Crystal, Space group, Theory, Result, experimental value
CaHf2SiO7, Cmcm, r2SCAN, D_calc 7.51 g/cm3; formation energy ΔEcp relative to the most competing phases 50 meV atom⁻¹; cohesive energy per atom 7.09 eV per atom, -
B6O3N4, P63/m, r2SCAN, D_calc 2.26 g/cm3; formation energy ΔEcp relative to the most competing phases 34 meV atom⁻¹; cohesive energy per atom 6.78 eV per atom, -
Ca2Mg2ThGe3O12, Ibca, HSE06, calculated direct band gap 4.90 eV, -
Ti9Ir7N2, Pm-3m, r2SCAN, volume 13.9 Å3/atom, -
Sr24RuSi8O7, P-1, HSE06, calculated bandgap 0.81 eV, -
TcZn3In8Sn4Sb16, P-4m2, HSE06, calculated bandgap 0.00 eV, -
ScAl3C3, P63/mmc, HSE06, calculated direct band gap 2.32 eV; D_calc 3.33 g/cm3; formation energy ΔEcp relative to the most competing phases -87 meV atom⁻¹, -
c-BN, -, r2SCAN+rVV10, D_calc 3.51 g/cm3; formation energy ΔEcp relative to the most competing phases 22 meV atom⁻¹; cohesive energy per atom 6.94 eV per atom, "density = 3.49 g/cm³ (cubic, polycrystal, compact pressed at 2440 C, no residual graphitic BN, water immersion), cohesive energy = 6.5 eV per atom (cubic, corrected for zero-point energy)"